ωB97X-D3(BJ) predicts that gaseous TaOF3 (name: trifluorooxotantalum) has a distance between Ta and O of 1.704 angstrom, a central atom–ligand distance d(Ta–F) of 1.872 angstrom, a F-Ta-F bond angle of 111 degrees and a F-Ta-O bond angle of 108 degrees.
r²SCAN gives an In atom (neighbours O at 2.07, 2.12, 2.16, 2.26 and 2.40 Å; nearest metal Ga at 2.85 Å; 2.25 Å from the defect) at an O vacancy (charge +1; the missing O was bonded to 1 In and 2 Ga; nearest metals Ga at 1.8 Å, In at 2.3 Å, Ga at 3.0 Å, Zn at 3.1 Å and Ga at 3.4 Å) in In-Ga-Zn oxide (amorphous, 1:1:2 metal atomic ratio) (remark: a learned potential made the glass; it may ionize in a larger cell; this form is never the stable one in HSE06) a s-orbital spin population in the atom's PAW sphere of 0.035 electrons, a p-electron spin moment of the atom within its PAW sphere of 0.024 electrons and a d contribution to the atomic spin moment inside the PAW sphere of 0.009 electrons.
rev-vdW-DF2 gives the band of the bend of OH bonded to Si (mixed with the Si-O stretch of OH bonded to Si; the lower in wavenumber of 2 such; one mode per cell) at the reacting site before the step O-H* + HfCl4 → O-HfCl3* + HCl on low-cristobalite SiO2(101) (single-silanol coverage: 4.9 nm⁻²) (1.6 nm² supercell) (remark: not checked against measurements) an IR intensity per cell with the field normal to the surface of 200 km/mol.
ωB97X-D3(BJ) gives gaseous TiHF3 (name: trifluorohydridotitanium) a ZPE of 0.371 eV, a lowest vibrational frequency in the harmonic approximation of 195 cm^-1 and a maximum harmonic vibrational wavenumber of 1878 cm^-1.
B2GP-PLYP-D3(BJ)//ωB97X-D3(BJ) gives the gas-phase dissociative ionization e⁻ + GaMe3(AsH3) → GaMe2(AsH3)⁺ + CH3 + 2 e⁻ (remark: not checked against measurements) a thermochemical threshold at 0 K of 8.42 eV.
r2SCAN+rVV10 gives Ti on S's site in free-standing monolayer 2H-WS2 a q at E_F = E_VBM + E_g/2 of 0.00 e.
r2SCAN on r2SCAN+rVV10 geometries gives reacted SiCl2 (split into ClSi (on Ru) and Cl (on Ru)) on adsorbate-free Ru (0001) facet (adsorbed at an areal density of 0.99/nm²) (remark: other products may be lower) a work function Φ of the adsorbate/substrate system of 5.16 eV.
LAK on r2SCAN geometries gives a Ga atom (bonded to 4 O; 3.74 Å from the defect) at an O vacancy holding one H (charge -1; as H on metal; the missing O was bonded to 1 In and 3 Zn; nearest metals In at 1.4 Å, Zn at 2.2 Å, Zn at 2.4 Å, Zn at 3.0 Å and In at 3.2 Å) in am-InGaZnO4 (remark: such values missed their lab check; a learned potential made the glass; metals trap two of the electrons, and in HSE06 such forms are almost never as stable as charge +1; includes a lasting rearrangement of the glass) a ⁷¹Ga quadrupolar coupling constant C_Q of -21.5 MHz.
PBEsol on r2SCAN+rVV10 geometries predicts that an MFM capacitor at V = 0 (film: Pca21 HfO2 (001), both electrodes: Ti (0001)) (hcp titanium constrained to the film's in-plane cell, film 8 cationic layers thick, one domain, sharp interfaces, polarization defined against the cubic fluorite parent) (remark: not checked against measurements) has an electric field in the film perpendicular to the interfaces (positive in the polarisation direction) of -1.4 MV/cm.
B2GP-PLYP-D3(BJ)//ωB97X-D3(BJ) gives non-resonant production of the fragment ion pair Zn⁺ + CF3⁻ by electron impact on gaseous Zn(CF3) (remark: not checked against measurements) a thermochemical threshold at 0 K of 8.29 eV.
PBEsol ΔSCF on r2SCAN geometries gives Ga on Si's site next to Ge on Si's site in diamond cubic Si (Fd-3m) (charge -1, atom: Si with 3 Si at 2.34 to 2.35 Å and 1 Ga at 2.38 Å, 2.4 Å from the defect) (remark: such values missed their lab check; one k-point can split like atoms by about 0.3 eV; the frozen core may make Si's shifts 10 to 20% too large) a Si 2p core-level shift relative to the perfect crystal of -0.65 eV.
r²SCAN gives an O vacancy with added H near the interface of amorphous Al2O3 on amorphous InGaZnO4 (5.1 Å into the amorphous Al2O3 from interface 2) (remark: one site in one model; the passivant doesn't stay bonded at the defect; its depth differs with its charge; this method missed its lab check) a r(O-H) at charge +3 of 0.967 angstrom, an oxygen–hydrogen harmonic stretching wavenumber, charge state +3 of 3707 cm^-1, an O-H stretch wavenumber with anharmonic correction, charge +3 of 3522 cm^-1, an O-D stretch frequency in the harmonic approximation, charge state +3 of 2698 cm^-1 and an anharmonic O-D stretch wavenumber at charge state +3 of 2600 cm^-1.
r2SCAN+rVV10 gives the etch step (*Si)2(*SiF)GeF + H(g) → (*Si)2GeHF + *SiF• (H• breaking the Ge-Si dimer bond, from the Ge side) on Si0.5Ge0.5(100)-(2×1), with one F on each dimer atom (one Ge at the site coordinated before the step to F at 1.74 Å and Si at 2.40, 2.41 and 2.46 Å, 1.22 nm² simulation cell) (remark: not checked against measurements; one random arrangement of the alloy) an energy change from the separated reactants to the product of -1.44 eV.
optB88-vdW on rev-vdW-DF2 geometries gives an ordered monolayer of the thiol C10H5F17S (R-SH → RS* + H*, R = 1H,1H,2H,2H-perfluorodecyl, H* on a surface anion) on clean (001) surface of monoclinic HfO2 (3.79 × 10¹⁴ molecules/cm², 1 per cell) (remark: not checked against measurements) a ΔE_rxn per molecule (vs uncoated surface + gas, negative if favourable) of -2.71 eV.
DD-r2SCAN predicts that a vacancy–Cu defect pair (V_Zn–Cu_Zn) in zinc oxide (global-minimum configuration found for each charge state) (remark: not checked against measurements) has a relaxation volume in charge state -1 with the Fermi level at the valence band maximum of -0.2 Å^3, a relaxation volume in charge state -1 with the Fermi level at the conduction band minimum of -2.7 Å^3, a slope of defect formation energy vs. (001) biaxial tensile strain, charge state -1, Fermi level at VBM of 1 meV/%, a dE_f/dε for uniaxial stress ∥ [100] (ε > 0 in tension, q = -1, E_F = E_VBM, min. over orientations) of -6 meV/% and an upper limit over orientations of the formation energy vs. tensile strain slope, uniaxial stress along [100], charge -1, Fermi energy at the valence band edge of 13 meV/%.
harmonic transition-state theory on rev-vdW-DF2 gives the reaction W(CH3)2* + H* → W(CH3)* + CH4* on the W(110) surface (remark: this method missed its lab check on barriers) a lg(k_f/s⁻¹) at 200 °C, site-normalised, unit coverages of -6.2, a lg(k_f/s⁻¹) at 300 °C, site-normalised, unit coverages of -2.3, a lg(k_f/s⁻¹) at 400 °C, site-normalised, unit coverages of 0.4 and a 300 °C reverse rate constant per site at unit coverages, log10(k/s⁻¹) of 3.7.
DD-PBE0 on HSE06 geometries predicts that a Zn atom occupying a Si lattice site in 4H-silicon carbide (P63mc, no. 186) (4H polytype, charge -1, spin 1/2, on the hexagonal site of Si, about Cs symmetry, nucleus: Si with 4 C at 1.86 to 1.90 Å, 1.86 Å from the atom with the most spin, mean of 2 alike) (remark: the isotropic part lacks core polarization) has a Si-29 contact hyperfine constant of 23.1 MHz and an axial spin-dipolar term b of the ²⁹Si A-tensor (A∥ = a_iso + 2b) of -0.73 MHz.
scalar-relativistic r2SCAN predicts that a pair of neutral Se and Sr atoms in vacuum (lowest-energy electronic solution found, interaction potential in units of the bare nucleus–nucleus Coulomb energy) (remark: not checked against measurements) has a screening function at r = 0.7 Å of 0.0241, a screening function at r = 0.8 Å of 0.0168, a screening function at r = 0.9 Å of 0.0122, a screening function at r = 1 Å of 0.00906, a screening function at r = 1.1 Å of 0.00670 and a screening function at r = 1.2 Å of 0.00491.
PBEsol + dilute-defect thermodynamics with r2SCAN vibrations predicts that antisite Zr on the Al sublattice in zirconium trialuminide (I4/mmm, no. 139) (DO23 phase, 4-fold site with -4m2 symmetry) (remark: not checked against measurements) has a lg c_d at thermal equilibrium, 400 °C, stoichiometric material, c_d per lattice site of -14.1, a log10 of the equilibrium defect concentration per lattice site at 400 °C with 0.2 at.% excess Al of -24.2 and a log10 of the equilibrium defect concentration per lattice site at 400 °C with 0.2 at.% excess Zr of -5.2.
RPBE + a wind-force scattering model predicts that the jump of one solute Ge atom into a neighboring Mo vacancy in Mo (Im-3m) (2.73 Å jump with fractional vector 0.5, 0.5, 0.5) (remark: the same calculation in r2SCAN missed its lab check; its sign is often wrong in transition metals) has a K (= Z*_w·ρ, j ∥ jump direction, negative along the electron flow) of 63 μΩ-cm.
PBE0-D3(BJ)/SMD//B3LYP-D4 predicts that oxidation by aqueous HO2⁻ of the Si–H bond in silicon modeled as a Si(SiH3)2F–H cluster (stepwise oxidative pathway, 1 M etchant, 3 added explicit waters) (remark: this method missed its lab check) has a G(reactant complex) − G(separated reactants) at 25 °C of 12.1 kJ/mol, a free energy ΔG of the reaction intermediate referenced to infinitely separated reactants (adduct, 25 °C) of -21.7 kJ/mol, a ΔG(TS2) vs. separated reactants (O–H formation, Si–H and O–O scission, H transfer, 25 °C) of 21.6 kJ/mol and a free energy of the product complex with respect to the isolated reactants at 25 °C of -445.7 kJ/mol.
PBEsol + Landauer transport gives Co solute at the Cu Σ5(210)[001] STGB (fcc) (substitutional solute on the Cu site, 3.5 atoms nm⁻²) (remark: the same calculation in r2SCAN missed its lab check on pure metals' clean boundaries; the solute hardly binds there; the solute's site lies off the boundary plane; the functionals differ widely on the added resistance; what a magnetic solute adds depends strongly on the functional) an AR_↑ of 0.338 fΩ m² and a spin-down RA product of 1.38 fΩ m².
PBE0-D3(BJ)/SMD//B3LYP-D4 gives Si–Si bond scission by OH⁻ in water for the silicon model cluster Si(SiH3)2F–SiH3 (3 additional explicit H₂O, etchant at 1 mol L⁻¹, alternative pathway (associative) rather than the lowest found) (remark: this method missed its lab check) a ΔG‡ at 25 °C (maximum rise in G from the reactants or any prior minimum) of 28.3 kJ/mol.
PBE0-D3(BJ)/SMD//B3LYP-D4 gives the aqueous reaction HOOCCOOH + Sn(OH)3(OIn(OH)2(H2O)) → In(OH)2(OC(O)(C(O)(OH)))(H2O) + Sn(OH)4 (solutes in molecular (undissociated) form, 1 M in pure water, implicit solvation only) (remark: checked against only a few measurements) a Δ_rG(25 °C) of -43.2 kJ/mol.